Simulation summary

When a Ga–N defect pair (GaSi–NO) in low quartz (silica) (charge +1, spin 1/2, about C1 symmetry, nucleus: N with 1 O at 1.33 Å, 1 Si at 1.82 Å and 1 Ga at 1.95 Å, part of the defect and with the most spin) is calculated with PBEsol on HSE06 geometries, the isotropic part of the nitrogen-14 hyperfine tensor is 24.6 MHz, the b(¹⁴N) in A∥ = a + 2b is 31.9 MHz, the e²Qq/h (¹⁴N) is 4.90 MHz and the N↑ − N↓ in the atom's Voronoi cell is 0.612 electrons.